First-principles data

ordered Ga$_{0.5}$Al$_{0.5}$N (P3m1), P3m1 order with 50% unlike pairs by DFT (LDA) -> ΔE relative to the P3m1 ordered structure (33% unlike pairs) 0.132 meV per atom
yttrium lutetium oxide YLuO$_{3}$ (P3m1), P3m1 order with 50% unlike pairs by MACE-MPA-0 (machine-learned potential) -> ΔE relative to the P3m1 ordered structure (33% unlike pairs) -2.173 meV per atom
ordered Mg$_{0.5}$Zn$_{0.5}$O (P3m1), P3m1 order with 50% unlike pairs by DFT-PBEsol -> ΔE relative to the P3m1 ordered structure (33% unlike pairs) -2.909 meV per atom
ordered Cd$_{0.5}$Hg$_{0.5}$S (P3m1), P3m1 order with 50% unlike pairs by RPBE -> ΔE relative to the P3m1 ordered structure (33% unlike pairs) 0.581 meV per atom
Cd$_{3}$Se$_{2}$Te (P6$_{3}$mc) by bond-order (force field) -> ΔE relative to the P3m1 ordered structure (33% unlike pairs) 0.003 meV per atom
gallium aluminum phosphide Ga$_{2}$AlP$_{3}$ (P3m1), P3m1 order with 17% unlike pairs by PET-MAD-S 1.6+D3(BJ) (machine-learned potential) -> ΔE relative to the P3m1 ordered structure (33% unlike pairs) -0.315 meV per atom
Ga$_{3}$PAs$_{2}$ (P3m1), P3m1 order with 17% unlike pairs by GFN1-xTB (tight binding) -> ΔE relative to the P3m1 ordered structure (33% unlike pairs) 3.102 meV per atom
ordered GaP$_{0.5}$As$_{0.5}$ (P3m1), P3m1 order with 17% unlike pairs by PBE+D3(BJ) (remark: doubtful: it includes the strain energy of another functional's geometry) -> ΔE relative to the P3m1 ordered structure (33% unlike pairs) -0.105 meV per atom
Ga2AlN3 (P63mc) by DFT-PBEsol -> ΔE relative to the P3m1 ordered structure (33% unlike pairs) 0.028 meV per atom
Cd2SSe (P3m1), P3m1 order with 50% unlike pairs by MACE-MPA-0 (machine-learned potential) -> ΔE relative to the P3m1 ordered structure (33% unlike pairs) -0.504 meV per atom
ordered Sn$_{0.25}$Si$_{0.25}$Ge$_{0.5}$ (P3m1), P3m1 order with 17% unlike pairs by DFT-HSE06 (remark: doubtful: it includes the strain energy of another functional's geometry) -> ΔE relative to the P3m1 ordered structure (33% unlike pairs) -1.072 meV per atom
ordered Hg$_{0.5}$Zn$_{0.5}$Te (R3m) by Stillinger-Weber (force field) -> ΔE relative to the P3m1 ordered structure (33% unlike pairs) -0.010 meV per atom